DFT results

At the DFT (r2SCAN) level, the (110) surface of Sc3AgIn2 [P4/mmm] (9.5 Å film) shows a γ_surf of 1.13 J/m2.